DFT results

Q: What does detailed balance with unit sticking on optB88-vdW//rev-vdW-DF2 give for Al/Ir-terminated IrAl(110) with adsorbed Al(C2H5)F2 (remark: the same calculation in rev-vdW-DF2 missed its lab check on binding energies)?
A: The log10 k_des (s⁻¹) at 200 °C is -5.0, the log10 k_des (s⁻¹) at 300 °C is -1.0 and the log10 k_des (s⁻¹) at 400 °C is 1.8.

Q: What does rev-vdW-DF2 give for Te_P in single-layer phosphorene without substrate (remark: such values missed their lab check)?
A: The ε(+/0) − Ev is 0.08 eV, the Ec − ε(+/0) is 0.70 eV, the charge-state transition energy E(+1/0) on the absolute vacuum scale is -5.07 eV, the ε(0/−) − Ev is 0.91 eV, the Ec − ε(0/−) is -0.13 eV and the charge-state transition energy E(0/-1) on the absolute vacuum scale is -4.24 eV.

Task: estimate the scalar-relativistic r²SCAN result for an isolated pair of neutral Sr and Y atoms (lowest electronic state found, positive if the Y end is positive).
Answer: dipole moment at R = 0.3 Å -0.39 D, dipole moment at R = 0.35 Å -0.22 D, dipole moment at R = 0.4 Å -0.26 D, dipole moment at R = 0.45 Å -0.39 D, dipole moment at R = 0.5 Å -0.23 D and dipole moment at R = 0.6 Å -0.30 D

Q: What does RPBE//rev-vdW-DF2 give for the reaction CH2CNHC* → CH2CNC* + H* on Rh(111)?
A: The reaction barrier measured from the adsorbed reactant is 1.34 eV.

Task: estimate the r²SCAN+rVV10 result for Mg:ZrO2 in the antipolar Pbca phase, 3.12 cation% Mg, with compensating V_O on 1.56% of O sites (clamped to the polar phase's (001) plane at +3% biaxial strain, in its own lowest orientation, one quasi-random Zr31MgO63 cell).
Answer: mean net Bader charge of Mg 1.77 e, mean net Bader charge of Zr 2.69 e and mean net Bader charge of O -1.35 e

Q: What does B2GP-PLYP-D3(BJ)//ωB97X-D3(BJ) give for dissociative electron attachment to gas-phase GaO(OH) forming OH⁻ and GaO (remark: not checked against measurements)?
A: The thermodynamic threshold (T = 0 K) is 2.24 eV.

Q: What does transition-state theory on HSE06-D3(BJ)//r²SCAN+rVV10 give for SiCl4 adsorbed on dried amorphous SiO2, with strained, exposed Si and 1.4 free OH per nm² (1.45 nm² cell) (remark: not checked against measurements; one patch of a glass that a learned potential made; the slab has a lower form)?
A: The Arrhenius activation energy for molecular desorption (250 °C) is 0.60 eV, the log10 of the rate constant for non-dissociative desorption in s⁻¹ at 150 °C is 8.7, the log10 of the rate constant for non-dissociative desorption in s⁻¹ at 250 °C is 10.1, the log10 of the rate constant for non-dissociative desorption in s⁻¹ at 350 °C is 11.0 and the log10 of the rate constant for non-dissociative desorption in s⁻¹ at 450 °C is 11.7.

Task: estimate the r²SCAN+rVV10//rev-vdW-DF2 result for CH3C(O)CHCHCHCHCH* dissociation to CH2C(O)CHCHCHCHCH* + H* at the (110) surface of molybdenum (remark: not checked against measurements).
Answer: ΔE_rxn (species adsorbed separately) -0.69 eV